First-principles data

r2SCAN run on C₂Re₃W (space group Pmn2₁) finished: formation energy = -0.05 eV per atom